TbSBr (P21/c): theory against experiment

Density: calculated: r²SCAN+rVV10 5.82 g/cm³ | expt.: 5.79 g/cm³ (monoclinic, X-ray density)